polar-face SiO2/4H-SiC interface model 2, C atom (bonded to 4 Si at 1.81 to 1.99 Å; 1.8 Å from the defect's centre; 1.2 Å into the 4H-SiC from the interface at the Si face (0001) of 4H-SiC) at a Si dangling bond (backed by three C) (charge +1; 1.1 Å into the 4H-SiC from the interface at the Si face (0001) of 4H-SiC) in a stack
functional: HSE06 ΔSCF
remark: atoms' shifts narrowly missed their lab check; one small model of the interface
C 1s CLS vs. the mean BE inside defect-free 4H-SiC: 1.20 eV

hydroxylated α-Al2O3(0001), with 15.3 bridging OH per nm², C atom (bonded to 3 H and C; one of 4 alike) of intact adsorbed Hf(OEt)4, coverage 0.73 per nm²
functional: r2SCAN ΔSCF on r2SCAN+rVV10 geometries
remark: not checked against measurements
core-level C 1s binding-energy shift (relative to C bonded to 3 H and C in gaseous Hf(OEt)4): -0.81 eV
initial-state part of the C 1s shift (relative to C bonded to 3 H and C in gaseous Hf(OEt)4): 0.02 eV
final-state (screening) part of the C 1s shift (relative to C bonded to 3 H and C in gaseous Hf(OEt)4): -0.83 eV

bare Cu(111), C atom (in CO; bonded to O, and to 3 Cu of the surface) of reacted Fe(CO)5 (split into C4FeO4 (on Cu) and CO (on Cu)), coverage 1.14 per nm²
functional: PBEsol ΔSCF on r2SCAN+rVV10 geometries
remark: not checked against measurements; other products may be lower
core-level C 1s binding-energy shift (relative to C bonded to O and Fe in gaseous Fe(CO)5, the mean over its unlike such atoms, after adding the adsorbate-free surface's work function): -3.25 eV

clean RuAl(110), C atom (in C5CrO5; bonded to O and Cr, and to 2 Ru of the surface) of reacted Cr(CO)6 (split into C5CrO5 (on Al and Ru) and CO (on Al and Ru)), areal coverage of 1.00 per square nanometer
functional: r2SCAN ΔSCF on r2SCAN+rVV10 geometries
remark: not checked against measurements; other products may be lower
binding-energy shift ΔEb of the C 1s photoemission peak after adding the work function of the surface without adsorbates, taking C attached to O and Cr in gas-phase Cr(CO)6 as zero: -3.62 eV
initial-state part of the C 1s shift (relative to C bonded to O and Cr in gaseous Cr(CO)6, after adding the adsorbate-free surface's work function): -0.46 eV
final-state (screening) part of the C 1s shift (relative to C bonded to O and Cr in gaseous Cr(CO)6, after adding the adsorbate-free surface's work function): -3.16 eV

bare Mo(110) surface, C atom (in C2H6In; bonded to 3 H and In) of the adsorbed product of the step InMe3 → InMe2* + Me*, areal coverage of 0.89 per square nanometer
functional: r2SCAN ΔSCF on r2SCAN+rVV10 geometries
remark: not checked against measurements; the product may have lower forms; a charge-transfer final state, so the main line may lie higher
shift in carbon 1s binding energy from that of carbon bonded to 3 H and In in trimethylindium vapour, on adding the work function of the surface without the adsorbate: -1.03 eV
final-state (screening) part of the C 1s shift (relative to C bonded to 3 H and In in gaseous InMe3, after adding the adsorbate-free surface's work function): -1.97 eV

α-cristobalite SiO2(101) surface with 4.9 single silanol groups per nm², C atom (in C7H12NZr; bonded to H, 2 C and Zr; one of 5 alike) of the adsorbed product of the step O-Zr(C5H5)(NMe2)2* → O-ZrH(C5H5)(NMe2)* + MeN=CH2 (earlier: ZrCp(NMe2)3 binds at O-H and loses NMe2 as HNMe2), areal coverage of 0.61 per square nanometer
functional: HSE06 ΔSCF on r2SCAN+rVV10 geometries
remark: not checked against measurements; the product may have lower forms
core-level C 1s binding-energy shift (relative to C bonded to H, 2 C and Zr in gaseous ZrCp(NMe2)3): 0.55 eV

O-terminated TiN(111) (1 ML of O on the sites of the next N layer, with H on one third of the O atoms), C atom (in C7H18NSi, which has no bond to the surface; bonded to 2 H, N and C; one of 2 alike) of reacted trimethyl(pyrrolidino)silane (turned into C7H18NSi (with H from the slab, with no bond to the surface)), areal coverage of 1.08 per square nanometer
functional: r2SCAN ΔSCF on r2SCAN+rVV10 geometries
remark: not checked against measurements; an idealized termination; other products may be lower; the hole is probably overscreened in this small cell; a charge-transfer final state, so the main line may lie higher
core-level C 1s binding-energy shift (relative to C bonded to 2 H, N and C in gaseous SiMe3(NC4H8), after adding the adsorbate-free surface's work function): 0.08 eV
final-state (screening) part of the C 1s shift (relative to C bonded to 2 H, N and C in gaseous SiMe3(NC4H8), after adding the adsorbate-free surface's work function): -1.46 eV

Ru(0001), with a quarter layer of O in hcp hollows (2×2), C atom (bonded to H, 2 C and Ru, and to Ru of the surface) of intact adsorbed Ru(EtCp)2, coverage 0.99 per nm²
functional: r2SCAN ΔSCF on r2SCAN+rVV10 geometries
remark: not checked against measurements
C 1s core-level shift (CLS), vacuum-aligned by adding the adsorbate-free surface's work function, referenced to C bonded to H, 2 C and Ru in an isolated Ru(EtCp)2 molecule (heavy-neighbour distances 1.43, 1.43 and 2.18 Å): -0.21 eV
initial-state part of the C 1s shift (relative to C bonded to H, 2 C and Ru in gaseous Ru(EtCp)2, 1.43, 1.43 and 2.18 Å from its heavy neighbours, after adding the adsorbate-free surface's work function): 1.82 eV
final-state (screening) part of the C 1s shift (relative to C bonded to H, 2 C and Ru in gaseous Ru(EtCp)2, 1.43, 1.43 and 2.18 Å from its heavy neighbours, after adding the adsorbate-free surface's work function): -2.03 eV

Ir(111)-(2×2)-O (θ = 1/4, fcc sites), C atom (bonded to 3 H and O) of intact adsorbed MeOH, areal coverage of 0.98 per square nanometer
functional: RPBE ΔSCF on r2SCAN+rVV10 geometries
remark: not checked against measurements
core-level C 1s binding-energy shift (relative to C bonded to 3 H and O in gaseous MeOH, after adding the adsorbate-free surface's work function): -0.91 eV

NH2/NH-terminated β-Si3N4(0001) with 6.0 NH2 nm⁻² and 6.0 NH nm⁻², C atom (in C4H10Al; bonded to 3 H and C; one of 2 alike) of the adsorbed product of the step N-H* + AlEt3 → N-AlEt2* + C2H6, areal coverage of 0.67 per square nanometer
functional: PBEsol ΔSCF on r2SCAN+rVV10 geometries
remark: not checked against measurements; the product may have lower forms
C 1s BE shift from gas-phase Et3Al (reference atom: C bonded to 3 H and C): -1.76 eV

bare NiAl(110), C atom (bonded to 2 H, C and Al, and to Al of the surface) of intact adsorbed AlEt3, coverage 1.08 per nm²
functional: RPBE ΔSCF on r2SCAN+rVV10 geometries
remark: not checked against measurements
core-level C 1s binding-energy shift (relative to C bonded to 2 H, C and Al in gaseous AlEt3, after adding the adsorbate-free surface's work function): -1.14 eV

clean Si(100)-p(2×2) surface with asymmetric dimers, C atom (bonded to 2 C and O) of intact adsorbed acetylacetone (enol), areal coverage of 0.85 per square nanometer
functional: HSE06 ΔSCF on r2SCAN+rVV10 geometries
remark: not checked against measurements; at best metastable, as a reacted form is lower; less sure, as electrons probably drifted into a level that the hole pulls down
C 1s CLS (ref. C in gas-phase acacH, bonded to O and 2 C, heavy-neighbour distances 1.25, 1.43 and 1.50 Å): -2.02 eV

bare cubic TaN(100), distorted, C atom (bonded to H, 2 C and Hf; one of 5 alike) of intact adsorbed HfCp(NMe2)3, coverage 0.65 per nm²
functional: RPBE ΔSCF on r2SCAN+rVV10 geometries
remark: not checked against measurements; the thin slab distorts; the surface is metastable, as it has a lower form; the slab is probably too thin, so it may be 0.4 eV off; a bond of the surface opens; the hole is probably overscreened in this small cell; a charge-transfer final state, so the main line may lie higher
core-level C 1s binding-energy shift (relative to C bonded to H, 2 C and Hf in gaseous HfCp(NMe2)3, after adding the adsorbate-free surface's work function): -1.49 eV

bare NiSi (010) substrate (Pnma axes, b < a, c), C atom (in C8H13Pt; bonded to 3 H and Pt; C-Pt 2.06 Å) of reacted Pt(MeCp)Me3 (split into C8H13Pt (on Si) and CH3 (on Si)), areal coverage of 0.89 per square nanometer
functional: PBEsol ΔSCF on r2SCAN+rVV10 geometries
remark: not checked against measurements; the thin slab distorts; the surface is metastable, as it has a lower form; other products may be lower
C 1s photoemission binding-energy shift ΔEb from the C site bonded to 3 H and Pt in the gas-phase MeCpPtMe3 precursor, corrected by adding the surface's pre-adsorption work function: -0.53 eV

hydroxylated monoclinic HfO2(-111), with 2.3 terminal OH and 2.3 bridging OH per nm², C atom (bonded to 2 H, O and C; one of 3 alike) of intact adsorbed (3-aminopropyl)triethoxysilane, coverage 0.76 per nm²
functional: HSE06 ΔSCF on r2SCAN+rVV10 geometries
remark: not checked against measurements; partly dissociated, with a bond stretched by over 18%; a bond of the surface opens
core-level C 1s binding-energy shift (relative to C bonded to 2 H, O and C in gaseous APTES): -0.71 eV

bare Co(0001) surface, C atom (bonded to O and Mo; one of 3 alike) of intact adsorbed Mo(CO)6, areal coverage of 1.19 per square nanometer
functional: PBEsol ΔSCF on r2SCAN+rVV10 geometries
remark: not checked against measurements; at best metastable, as a reacted form is lower
chemical shift ΔEb of the C 1s photoelectron line after adding the work function of the surface without adsorbates, taking C attached to O and Mo in gas-phase Mo hexacarbonyl as zero: -2.43 eV